Relaxed structures from a DFT study of these cases:
- an N vacancy with added 2 H near the interface of Al2O3 on GaN(0001)
- an N vacancy near the interface of Al2O3 on GaN(0001)

They can include metastable forms and reference structures, such as a clean host or a free molecule. Learned potentials proposed many of the starting structures, and made any amorphous part.

A periodic cell (Al52Ga75H6N74O79, charge -1), relaxed in r2SCAN:
286
Lattice="11.4785 0 0 -0.4415 11.47 0 -0.3313 -0.3754 23.6772" pbc="T T T"
N 7.855 5.492 0.036
N 0.792 10.084 0.029
N 8.734 2.455 0.105
N 2.524 4.001 0.059
N 10.948 4.78 0.115
N 6.535 0.169 0.227
N 0.331 1.685 0.175
N 4.747 6.261 0.171
N 1.681 7.059 0.244
N 6.959 8.551 0.151
N 3.907 9.361 0.186
N 10.037 7.833 0.287
N 9.15 10.892 0.272
Ga 5.154 1.48 0.667
Ga 2.155 2.191 0.683
Ga 7.349 3.735 0.676
Ga 4.308 4.462 0.741
Ga 2.543 10.623 0.735
Ga 8.295 0.73 0.847
Ga 10.47 3.004 0.761
Ga 1.222 5.237 0.785
Ga 9.57 6.003 0.794
Ga 6.553 6.747 0.776
Ga 3.478 7.57 0.814
Ga 0.336 8.354 0.824
Ga 5.667 9.826 0.828
Ga 10.962 11.335 0.786
Ga 8.68 9.086 0.881
N 5.181 1.446 2.656
N 2.105 2.199 2.651
N 10.491 2.97 2.707
N 7.39 3.734 2.674
N 4.305 4.492 2.7
N 1.22 5.26 2.727
N 9.599 6.019 2.74
N 6.524 6.79 2.733
N 3.433 7.563 2.747
N 2.538 10.623 2.697
N 10.945 11.377 2.726
N 8.28 0.695 2.772
N 0.345 8.332 2.756
N 8.714 9.095 2.801
N 5.646 9.857 2.761
Ga 3.428 0.938 3.333
Ga 0.346 1.701 3.347
Ga 5.634 3.22 3.334
Ga 2.548 3.971 3.339
Ga 6.501 0.188 3.369
Ga 8.717 2.487 3.372
Ga 10.926 4.75 3.366
Ga 7.832 5.504 3.371
Ga 4.756 6.274 3.358
Ga 1.666 7.044 3.377
Ga 10.048 7.805 3.384
Ga 6.951 8.57 3.414
Ga 3.866 9.358 3.367
Ga 0.79 10.117 3.387
Ga 9.17 10.886 3.396
N 6.509 0.187 5.314
N 3.422 0.94 5.287
N 0.334 1.701 5.299
N 8.723 2.475 5.325
N 5.635 3.236 5.292
N 2.544 3.973 5.286
N 10.912 4.75 5.308
N 7.836 5.529 5.322
N 4.749 6.295 5.308
N 1.652 7.04 5.318
N 10.049 7.811 5.328
N 3.864 9.357 5.312
N 0.778 10.116 5.323
N 9.17 10.883 5.339
N 6.959 8.59 5.354
Ga 5.182 1.459 5.948
Ga 4.304 4.509 5.935
Ga 1.207 5.234 5.922
Ga 3.418 7.57 5.943
Ga 11.378 -0.078 5.978
Ga 8.278 0.686 5.969
Ga 2.095 2.199 5.96
Ga 10.494 2.97 5.975
Ga 7.396 3.749 5.966
Ga 9.603 6.033 5.979
Ga 6.512 6.802 5.976
Ga 0.332 8.331 5.959
Ga 8.739 9.093 5.99
Ga 5.628 9.875 5.97
Ga 2.543 10.631 5.96
N 1.191 5.201 7.848
N -0.095 -0.086 7.919
N 8.281 0.681 7.919
N 5.176 1.477 7.89
N 2.084 2.189 7.913
N 10.496 2.962 7.929
N 7.399 3.765 7.913
N 4.295 4.535 7.879
N 9.604 6.04 7.93
N 6.506 6.83 7.921
N 3.388 7.585 7.891
N 0.343 8.335 7.898
N 8.766 9.093 7.937
N 5.629 9.895 7.91
N 2.54 10.636 7.894
Ga 1.625 7.004 8.449
Ga 8.72 2.469 8.547
Ga 5.617 3.263 8.524
Ga 2.546 3.974 8.524
Ga 4.718 6.336 8.544
Ga 6.976 8.633 8.542
Ga 6.499 0.222 8.571
Ga 3.426 0.934 8.558
Ga 0.325 1.675 8.608
Ga 10.906 4.755 8.587
Ga 7.831 5.56 8.582
Ga 10.096 7.807 8.622
Ga 3.856 9.37 8.56
Ga 0.791 10.111 8.586
Ga 9.186 10.889 8.586
H 1.321 6.573 9.975
N 6.487 0.315 10.519
N 3.43 0.949 10.502
N 8.715 2.488 10.48
N 5.611 3.317 10.456
N 2.597 3.915 10.477
N 7.794 5.601 10.543
N 4.63 6.429 10.463
N 7.016 8.696 10.472
N 3.912 9.463 10.473
N 0.811 10.168 10.513
N 9.204 10.908 10.533
N 0.306 1.665 10.596
N 10.867 4.75 10.564
N 10.219 7.796 10.567
Ga 2.106 2.165 11.123
Ga 10.445 2.947 11.149
Ga 7.384 3.775 11.058
Ga 4.325 4.628 11.074
Ga 1.24 5.101 11.121
Ga 6.426 6.924 11.089
Ga 8.842 9.104 11.102
Ga 5.659 9.975 11.078
Ga 8.277 0.702 11.189
Ga 5.125 1.578 11.178
Ga 2.56 10.652 11.173
Ga -0.079 -0.175 11.287
Ga 9.57 6.086 11.276
Ga 3.23 7.783 11.262
Ga 0.658 8.334 11.323
H 2.139 6.276 11.817
H 8.309 0.647 12.723
O 7.297 3.357 12.874
O 0.889 4.681 12.925
O 4.781 4.821 12.921
O 6.597 7.4 12.862
O 9.078 8.961 12.937
O 5.382 10.088 12.9
O 4.67 2.016 12.987
O 1.861 2.172 12.98
O 3.998 7.632 12.955
O 10.358 2.806 13.103
O 9.04 6.127 13.139
O -0.221 10.633 13.068
O 2.573 10.796 13.069
O 0.193 7.728 13.188
Al 8.157 7.667 13.675
Al 0.547 3.176 13.755
Al 5.615 3.358 13.761
Al 5.362 8.476 13.813
Al 8.697 2.877 13.914
Al 4.066 6.147 13.887
Al 0.827 6.196 13.852
Al 4.151 10.928 13.973
Al 10.594 9.135 14.067
Al 3.038 2.281 14.345
Al 1.138 11.066 14.287
O 2.436 6.136 14.676
O 8.661 1.315 14.796
Al 9.38 5.741 14.904
O 6.966 8.621 14.875
O 5.567 0.521 15.002
O 4.175 3.548 14.995
O -0.307 5.373 14.958
O 4.33 9.471 15.003
O 0.445 0.755 15.143
O 9.583 7.643 15.119
O 3.133 0.651 15.176
O 6.701 2.986 15.221
O 8.985 4.034 15.173
O 5.059 6.821 15.154
O 0.698 9.548 15.229
O 9.452 10.253 15.231
O 1.489 3.028 15.278
Al 10.178 0.504 15.375
Al 7.045 1.184 15.612
O 7.554 5.959 15.704
Al 7.967 9.651 15.942
Al 6.493 7.32 16.149
Al 7.477 4.237 16.291
Al 2.506 6.518 16.408
Al 4.527 0.848 16.504
Al 0.713 2.02 16.607
O 7.239 11.083 16.575
Al 4.325 3.955 16.707
Al -0.1 5.229 16.699
Al 4.123 9.193 16.677
O 10.392 1.552 16.791
O 2.691 8.217 16.795
O 0.811 6.724 16.883
Al 0.957 8.856 16.854
Al 9.564 7.641 17.012
O 9.756 5.878 17.06
O 7.943 8.309 17.121
O 6.17 1.46 17.225
O 3.822 2.358 17.288
O 5.912 4.507 17.363
O 3.193 5.209 17.384
O 5.361 8.087 17.385
O 10.729 8.887 17.448
O 0.176 3.677 17.482
O 4.018 10.775 17.49
O 8.522 3.838 17.777
Al 9.537 2.451 18.006
Al 7.142 0.357 18.088
O 1.537 1.384 18.108
O 1.547 9.775 18.437
O 8.518 1.168 18.73
Al 9.062 5.382 18.731
Al 3.302 2.299 18.97
Al 1.547 -0.074 19.147
O 9.674 7.253 19.112
Al 5.074 7.674 19.075
Al 10.264 9.283 19.129
Al 5.886 4.623 19.181
O 5.922 10.798 19.281
O -0.621 11.014 19.282
O 10.579 2.218 19.448
Al 0.331 3.491 19.351
O 2.162 3.667 19.382
Al 2.921 5.325 19.357
O 4.641 6.001 19.399
O 3.754 8.811 19.45
O 8.69 10.132 19.387
Al 4.111 10.648 19.378
O 10.712 4.971 19.469
O 1.658 6.633 19.47
O 3.397 0.579 19.602
Al 9.887 0.505 19.669
O 4.821 3.251 19.674
O 7.522 5.202 19.711
Al 1.946 8.439 19.655
Al -0.204 6.68 19.862
Al 7.123 9.672 19.869
O 6.501 8.083 19.953
O 0.122 8.511 20.109
O 1.584 -0.307 21.118
O 6.734 2.075 21.338
O 0.531 3.613 21.301
O 3.043 5.142 21.3
O 3.988 10.618 21.337
O 9.339 0.642 21.402
O 3.405 2.273 21.544
Al 5.239 2.93 21.547
O 5.797 4.764 21.538
O 2.047 8.631 21.481
O 8.958 3.853 21.574
O 10.791 6.314 21.59
O 7.238 9.754 21.642
Al 3.157 0.445 21.663
Al 7.591 5.125 21.654
O 8.014 6.91 21.735
O 4.83 7.63 21.746
O 10.02 9.262 21.745
Al 2.235 3.637 21.838
Al 0.479 9.578 21.759
Al 8.346 2.131 21.898
Al 10.608 4.51 21.909
Al 6.629 8.064 21.894
Al 4.473 5.888 21.99
Al 3.669 8.995 22.01
Al 9.62 7.526 22.137
Al 8.763 10.482 22.129
H -0.025 1.29 22.831
H 6.238 -0.239 22.884
H 1.35 6.714 22.901
N 3.088 0.505 23.64
N 5.258 2.859 23.642

A periodic cell (Al52Ga75H6N74O79, charge +1), relaxed in r2SCAN:
286
Lattice="11.4785 0 0 -0.4415 11.47 0 -0.3313 -0.3754 23.6772" pbc="T T T"
N 7.853 5.496 0.04
N 0.791 10.088 0.04
N 8.733 2.459 0.114
N 2.521 4.006 0.07
N 10.947 4.784 0.128
N 6.531 0.172 0.234
N 0.33 1.691 0.189
N 4.743 6.264 0.179
N 6.954 8.555 0.155
N 3.899 9.361 0.191
N 1.677 7.061 0.255
N 10.036 7.835 0.298
N 9.149 10.896 0.284
Ga 5.152 1.484 0.67
Ga 2.152 2.196 0.694
Ga 7.345 3.738 0.675
Ga 4.305 4.464 0.748
Ga 2.541 10.628 0.74
Ga 8.29 0.734 0.85
Ga 10.467 3.008 0.77
Ga 1.22 5.24 0.796
Ga 9.566 6.003 0.798
Ga 6.55 6.75 0.775
Ga 3.474 7.572 0.82
Ga 0.335 8.358 0.831
Ga 5.66 9.829 0.827
Ga 10.96 11.341 0.792
Ga 8.674 9.091 0.88
N 5.173 1.443 2.666
N 2.1 2.203 2.67
N 10.487 2.973 2.723
N 7.383 3.73 2.678
N 4.295 4.489 2.716
N 1.216 5.262 2.743
N 9.595 6.013 2.749
N 6.517 6.788 2.738
N 2.532 10.624 2.706
N 10.938 11.381 2.735
N 8.272 0.695 2.779
N 3.424 7.562 2.76
N 0.338 8.333 2.77
N 8.703 9.097 2.804
N 5.633 9.857 2.766
Ga 3.42 0.938 3.336
Ga 5.628 3.214 3.33
Ga 6.493 0.186 3.367
Ga 0.34 1.702 3.353
Ga 8.712 2.486 3.37
Ga 2.538 3.974 3.353
Ga 10.926 4.75 3.376
Ga 7.825 5.497 3.359
Ga 4.75 6.271 3.355
Ga 1.658 7.044 3.382
Ga 10.033 7.804 3.369
Ga 6.938 8.571 3.403
Ga 3.855 9.358 3.367
Ga 0.783 10.123 3.381
Ga 9.163 10.889 3.39
N 6.498 0.177 5.323
N 3.407 0.932 5.303
N 0.328 1.698 5.317
N 8.722 2.469 5.333
N 5.627 3.22 5.297
N 2.526 3.979 5.321
N 10.922 4.749 5.336
N 7.827 5.513 5.317
N 4.739 6.287 5.318
N 1.637 7.044 5.342
N 10.018 7.805 5.319
N 3.844 9.351 5.327
N 0.764 10.124 5.324
N 9.161 10.883 5.343
N 6.936 8.587 5.351
Ga 5.169 1.444 5.945
Ga 4.303 4.494 5.923
Ga 6.512 6.793 5.95
Ga 3.412 7.563 5.935
Ga 0.295 8.343 5.914
Ga 11.364 -0.078 5.977
Ga 8.266 0.681 5.962
Ga 2.087 2.194 5.966
Ga 10.488 2.965 5.975
Ga 7.388 3.734 5.954
Ga 1.204 5.25 5.956
Ga 9.589 6.022 5.955
Ga 8.713 9.096 5.962
Ga 5.609 9.868 5.964
Ga 2.523 10.625 5.964
N -0.109 -0.088 7.938
N 8.264 0.669 7.923
N 5.153 1.443 7.897
N 2.079 2.191 7.936
N 10.502 2.963 7.946
N 7.395 3.735 7.911
N 4.304 4.503 7.875
N 9.59 6.017 7.915
N 6.518 6.81 7.902
N 3.381 7.555 7.916
N 0.262 8.357 7.851
N 8.717 9.099 7.918
N 5.589 9.874 7.923
N 2.507 10.612 7.922
N 1.201 5.255 7.955
Ga 1.577 7.09 8.397
Ga 8.722 2.45 8.54
Ga 5.62 3.219 8.509
Ga 2.564 3.969 8.521
Ga 4.749 6.289 8.488
Ga 6.942 8.615 8.52
Ga 3.826 9.342 8.548
Ga 6.483 0.198 8.563
Ga 3.408 0.913 8.571
Ga 0.323 1.669 8.611
Ga 10.894 4.755 8.581
Ga 7.826 5.522 8.557
Ga 10.012 7.798 8.551
Ga 0.752 10.091 8.576
Ga 9.164 10.88 8.575
H 1.146 7.334 10.025
N 5.631 3.221 10.445
N 4.819 6.286 10.415
N 6.455 0.243 10.52
N 3.396 0.869 10.533
N 8.748 2.453 10.483
N 2.634 3.924 10.487
N 7.831 5.513 10.528
N 9.989 7.758 10.511
N 6.948 8.663 10.458
N 3.797 9.299 10.501
N 9.191 10.885 10.531
N 0.326 1.625 10.608
N 10.929 4.777 10.573
N 0.769 10.015 10.553
Ga 7.393 3.703 11.052
Ga 4.4 4.53 11.082
Ga 1.278 5.075 11.101
Ga 6.551 6.854 11.095
Ga 8.716 9.123 11.109
Ga 5.602 9.92 11.087
Ga 8.259 0.671 11.188
Ga 5.112 1.507 11.196
Ga 2.115 2.144 11.164
Ga 10.476 2.924 11.156
Ga 3.642 7.541 11.21
Ga 0.188 8.311 11.226
Ga 2.51 10.565 11.223
Ga 9.542 6.019 11.295
Ga -0.543 11.276 11.306
H 2.281 6.499 11.404
H 8.288 0.608 12.721
O 7.315 3.332 12.87
O 4.82 4.802 12.911
O 1.108 4.87 12.897
O 6.63 7.384 12.856
O 9.1 8.943 12.923
O 5.328 10.031 12.896
O 4.67 2.005 12.979
O 1.843 2.312 12.995
O 3.995 7.554 12.98
O 0.298 7.733 13.018
O 10.409 2.947 13.093
O 9.078 6.116 13.149
O -0.246 10.666 13.086
O 2.548 10.762 13.088
Al 8.181 7.651 13.698
Al 5.63 3.326 13.766
Al 0.564 3.417 13.801
Al 8.729 2.896 13.908
Al 0.882 6.301 13.908
Al 5.368 8.435 13.858
Al 4.107 6.073 13.953
Al 4.135 10.914 14.001
Al 10.548 9.206 14.119
Al 1.14 11.063 14.315
Al 3.003 2.311 14.378
O 2.476 6.181 14.723
O 8.688 1.324 14.764
O -0.239 5.267 14.885
Al 9.406 5.732 14.94
O 6.995 8.63 14.868
O 5.59 0.507 14.995
O 4.17 3.594 14.984
O 4.324 9.45 15.02
O 5.118 6.843 15.135
O 9.666 7.648 15.095
O 0.475 0.719 15.213
O 3.15 0.653 15.151
O 6.703 2.986 15.22
O 8.997 4.03 15.178
O 0.687 9.506 15.194
O 9.446 10.272 15.231
O 1.488 3.048 15.297
Al 10.191 0.524 15.395
Al 7.068 1.182 15.606
O 7.579 5.969 15.672
Al 7.973 9.659 15.961
Al 6.533 7.328 16.172
Al 7.479 4.243 16.286
Al 4.554 0.852 16.509
Al 2.508 6.535 16.461
Al 0.716 2.022 16.631
O 7.266 11.102 16.581
Al 4.336 3.963 16.717
Al -0.07 5.196 16.677
Al 4.131 9.197 16.707
O 10.386 1.575 16.795
O 0.789 6.725 16.811
O 2.685 8.233 16.823
Al 0.961 8.889 16.859
O 9.782 5.854 16.969
Al 9.605 7.626 17.054
O 7.971 8.29 17.098
O 6.187 1.468 17.214
O 3.83 2.359 17.269
O 5.923 4.529 17.353
O 3.199 5.211 17.39
O 5.375 8.084 17.389
O 10.734 8.924 17.433
O 0.197 3.669 17.482
O 4.028 10.787 17.492
O 8.525 3.85 17.765
Al 9.534 2.463 18.021
Al 7.15 0.373 18.098
O 1.556 1.4 18.121
O 1.54 9.796 18.435
O 8.52 1.184 18.746
Al 9.069 5.375 18.711
Al 3.3 2.305 18.96
O 9.683 7.22 19.015
Al 5.08 7.683 19.09
Al 10.292 9.344 19.113
Al 1.564 -0.053 19.166
Al 5.892 4.635 19.187
O 5.931 10.808 19.284
O -0.612 11.054 19.283
Al 0.341 3.502 19.362
O 2.168 3.676 19.383
O 10.722 4.978 19.431
Al 2.928 5.33 19.379
O 4.645 6.01 19.399
O 1.657 6.644 19.436
O 3.754 8.823 19.437
O 8.701 10.139 19.377
Al 4.121 10.66 19.396
O 10.583 2.235 19.453
O 3.405 0.589 19.606
Al 1.943 8.45 19.65
Al 9.892 0.531 19.687
O 4.821 3.26 19.66
O 7.532 5.208 19.703
Al -0.208 6.682 19.842
Al 7.135 9.688 19.881
O 6.51 8.099 19.955
O 0.105 8.511 20.087
O 1.589 -0.302 21.123
O 6.734 2.081 21.341
O 0.533 3.634 21.302
O 3.041 5.154 21.305
O 3.986 10.62 21.344
O 9.344 0.65 21.413
Al 5.239 2.936 21.545
O 5.798 4.771 21.531
O 2.038 8.633 21.473
O 3.408 2.283 21.551
O 8.96 3.859 21.578
Al 7.595 5.133 21.65
O 10.774 6.318 21.568
O 7.249 9.763 21.649
Al 3.16 0.454 21.675
O 8.018 6.919 21.734
O 4.829 7.637 21.742
Al 2.236 3.646 21.848
O 10.029 9.268 21.753
Al 0.478 9.586 21.77
Al 8.344 2.139 21.906
Al 10.606 4.516 21.924
Al 6.631 8.072 21.897
Al 4.476 5.894 21.997
Al 3.661 8.996 22.014
Al 9.621 7.532 22.15
Al 8.771 10.49 22.142
H -0.026 1.298 22.844
H 6.235 -0.235 22.89
H 1.347 6.714 22.912
N 3.084 0.511 23.65
N 5.255 2.864 23.65

A periodic cell (Al52Ga75H6N74O79, charge +3), relaxed in r2SCAN:
286
Lattice="11.4785 0 0 -0.4415 11.47 0 -0.3313 -0.3754 23.6772" pbc="T T T"
N 7.86 5.498 0.037
N 0.794 10.09 0.044
N 8.74 2.462 0.107
N 2.525 4.011 0.093
N 10.959 4.791 0.148
N 6.966 8.557 0.147
N 6.543 0.179 0.223
N 0.338 1.693 0.179
N 4.751 6.269 0.172
N 3.909 9.366 0.191
N 1.685 7.065 0.286
N 10.046 7.839 0.298
N 9.155 10.897 0.279
Ga 5.164 1.486 0.657
Ga 2.16 2.189 0.677
Ga 7.358 3.74 0.662
Ga 4.325 4.467 0.726
Ga 2.549 10.633 0.722
Ga 8.301 0.738 0.838
Ga 10.473 3.004 0.751
Ga 1.228 5.244 0.808
Ga 9.566 6.011 0.784
Ga 6.563 6.756 0.756
Ga 3.493 7.58 0.806
Ga 0.337 8.368 0.826
Ga 5.679 9.837 0.804
Ga 10.962 11.346 0.778
Ga 8.681 9.097 0.869
N 5.192 1.448 2.66
N 2.113 2.198 2.661
N 10.502 2.973 2.714
N 7.406 3.737 2.676
N 4.327 4.491 2.699
N 9.603 6.028 2.742
N 6.544 6.799 2.724
N 5.663 9.869 2.748
N 2.545 10.636 2.694
N 10.949 11.394 2.729
N 8.293 0.702 2.773
N 1.234 5.278 2.812
N 3.451 7.575 2.774
N 0.351 8.348 2.79
N 8.72 9.108 2.799
Ga 3.444 0.944 3.324
Ga 0.354 1.707 3.344
Ga 5.659 3.213 3.318
Ga 2.591 3.948 3.296
Ga 10.896 4.747 3.33
Ga 4.79 6.266 3.317
Ga 1.687 7.093 3.338
Ga 3.888 9.395 3.328
Ga 6.517 0.196 3.352
Ga 8.726 2.487 3.361
Ga 7.837 5.503 3.351
Ga 10.033 7.813 3.354
Ga 6.958 8.581 3.39
Ga 0.8 10.154 3.364
Ga 9.179 10.896 3.385
N 6.529 0.198 5.311
N 3.433 0.948 5.296
N 0.351 1.717 5.316
N 8.75 2.48 5.329
N 5.658 3.228 5.291
N 2.578 3.965 5.301
N 10.919 4.757 5.334
N 7.866 5.52 5.317
N 4.801 6.273 5.279
N 10.022 7.814 5.312
N 6.96 8.597 5.346
N 3.888 9.403 5.287
N 0.787 10.16 5.314
N 9.187 10.89 5.347
N 1.678 7.08 5.476
Ga 1.229 5.227 5.562
Ga 3.579 7.614 5.84
Ga 5.197 1.454 5.939
Ga 4.35 4.499 5.915
Ga 6.561 6.8 5.945
Ga 0.238 8.434 5.882
Ga 11.38 -0.052 5.986
Ga 8.292 0.694 5.958
Ga 2.108 2.186 5.966
Ga 10.505 2.961 5.981
Ga 7.417 3.742 5.95
Ga 9.603 6.046 5.977
Ga 8.724 9.112 5.975
Ga 5.654 9.899 5.951
Ga 2.553 10.647 5.953
Ga 1.698 7.135 7.736
N 3.502 7.593 7.822
N 8.294 0.675 7.919
N 5.178 1.453 7.892
N 2.098 2.199 7.933
N 10.527 2.97 7.949
N 7.427 3.749 7.908
N 4.326 4.509 7.863
N 9.616 6.045 7.939
N 6.545 6.816 7.897
N 0.303 8.362 7.867
N 8.768 9.089 7.936
N 5.635 9.89 7.906
N 2.535 10.623 7.909
N -0.076 -0.085 7.951
N 1.239 5.313 8.218
Ga 8.735 2.45 8.548
Ga 5.657 3.225 8.507
Ga 4.783 6.289 8.478
Ga 6.974 8.623 8.518
Ga 3.872 9.375 8.524
Ga 6.513 0.208 8.562
Ga 3.436 0.921 8.575
Ga 0.347 1.676 8.629
Ga 2.645 3.916 8.562
Ga 10.828 4.74 8.628
Ga 7.84 5.536 8.569
Ga 10.073 7.807 8.624
Ga 0.795 10.094 8.592
Ga 9.186 10.883 8.577
H 1.369 5.684 9.167
N 5.638 3.247 10.432
N 4.772 6.302 10.403
N 6.471 0.247 10.514
N 3.404 0.908 10.529
N 8.746 2.459 10.485
N 2.617 3.96 10.523
N 7.832 5.542 10.534
N 6.956 8.664 10.454
N 3.817 9.34 10.467
N 0.805 10.024 10.548
N 9.198 10.885 10.53
N 0.342 1.65 10.626
N 10.891 4.77 10.604
N 10.086 7.788 10.59
H 1.891 6.759 10.899
Ga 7.397 3.722 11.064
Ga 4.399 4.537 11.099
Ga 1.227 5.095 11.148
Ga 6.522 6.861 11.087
Ga 3.606 7.592 11.145
Ga 8.703 9.129 11.131
Ga 5.617 9.93 11.093
Ga 8.263 0.679 11.192
Ga 5.14 1.521 11.19
Ga 2.133 2.174 11.22
Ga 10.461 2.923 11.188
Ga 2.536 10.605 11.208
Ga -0.098 -0.156 11.264
Ga 9.537 6.046 11.34
Ga 0.049 8.599 11.586
H 8.307 0.595 12.722
O 6.55 7.383 12.842
O 7.303 3.34 12.871
O 4.8 4.788 12.916
O 1.135 4.974 12.93
O 3.847 7.487 12.929
O 9.06 8.902 12.943
O 5.269 9.992 12.889
O 4.715 1.969 12.953
O 1.825 2.41 13.03
O -0.233 10.463 12.988
O 10.386 2.982 13.101
O 2.519 10.781 13.073
O 9.024 6.111 13.171
O 0.227 7.764 13.232
Al 8.097 7.632 13.705
Al 5.603 3.306 13.766
Al 8.7 2.894 13.915
Al 0.507 3.514 13.853
Al 5.277 8.394 13.857
Al 4.043 6.034 13.96
Al 0.856 6.32 14.046
Al 4.104 10.909 13.994
Al 10.505 9.125 14.222
Al 1.116 11.051 14.301
Al 2.902 2.339 14.473
O 8.645 1.313 14.753
O 2.458 6.161 14.803
O -0.283 5.17 14.877
O 6.949 8.618 14.868
O 5.544 0.48 15.009
O 4.126 3.598 14.985
Al 9.346 5.719 14.965
O 4.231 9.425 15.004
O 0.39 0.731 15.071
O 5.085 6.861 15.078
O 9.653 7.622 15.135
O 3.082 0.659 15.163
O 6.663 2.971 15.223
O 8.966 4.007 15.201
O 0.664 9.564 15.249
O 9.408 10.24 15.234
Al 10.13 0.496 15.376
O 1.417 3.058 15.353
Al 7.027 1.167 15.609
O 7.53 5.949 15.643
Al 7.928 9.638 15.976
Al 6.493 7.309 16.162
Al 7.452 4.219 16.302
Al 4.52 0.83 16.521
Al 2.442 6.499 16.542
Al 0.657 1.965 16.632
O 7.242 11.098 16.58
Al 4.328 3.953 16.726
Al -0.151 5.099 16.69
Al 4.072 9.166 16.701
O 10.364 1.465 16.815
O 0.731 6.585 16.824
O 2.604 8.215 16.864
Al 0.955 9.018 16.914
O 9.723 5.825 16.968
Al 9.593 7.606 17.09
O 7.943 8.261 17.1
O 6.151 1.453 17.218
O 3.805 2.351 17.262
O 5.91 4.53 17.358
O 3.204 5.191 17.431
O 5.321 8.05 17.37
O 0.053 3.57 17.505
O 10.734 8.91 17.455
O 3.986 10.761 17.486
O 8.506 3.816 17.777
Al 9.568 2.455 18.017
Al 7.141 0.382 18.103
O 1.533 1.36 18.09
O 1.541 9.826 18.476
O 8.512 1.188 18.746
Al 9.05 5.346 18.718
Al 3.293 2.307 18.958
O 9.679 7.204 19.015
Al 5.067 7.675 19.088
Al 10.276 9.332 19.139
Al 1.541 -0.039 19.201
Al 5.881 4.633 19.194
O 5.91 10.806 19.273
O -0.625 11.035 19.32
Al 0.314 3.475 19.395
O 2.136 3.657 19.375
O 10.715 4.964 19.435
Al 2.922 5.309 19.39
O 4.639 6.006 19.428
O 1.66 6.634 19.437
O 3.744 8.816 19.446
O 8.683 10.13 19.37
Al 4.1 10.656 19.389
O 10.575 2.203 19.488
O 3.392 0.602 19.615
Al 9.869 0.513 19.688
O 4.799 3.265 19.658
O 7.522 5.199 19.709
Al 1.94 8.438 19.662
Al -0.206 6.666 19.833
O 6.503 8.094 19.944
Al 7.114 9.69 19.874
O 0.105 8.496 20.09
O 1.584 -0.292 21.143
O 6.731 2.087 21.336
O 0.527 3.624 21.325
O 3.031 5.145 21.313
O 3.98 10.623 21.339
O 9.327 0.641 21.416
Al 5.236 2.936 21.541
O 5.796 4.765 21.537
O 2.034 8.632 21.485
O 3.408 2.29 21.57
O 8.965 3.862 21.588
Al 7.595 5.129 21.642
O 10.781 6.313 21.571
O 7.239 9.76 21.644
Al 3.164 0.46 21.67
O 8.021 6.915 21.732
O 4.831 7.64 21.747
O 10.026 9.265 21.748
Al 0.475 9.587 21.766
Al 8.345 2.137 21.891
Al 2.231 3.642 21.862
Al 10.607 4.519 21.934
Al 6.633 8.068 21.882
Al 4.475 5.896 21.977
Al 3.663 8.999 22.004
Al 9.625 7.529 22.141
Al 8.762 10.484 22.134
H -0.018 1.297 22.834
H 6.249 -0.222 22.878
H 1.348 6.707 22.941
N 3.096 0.514 23.649
N 5.268 2.864 23.65
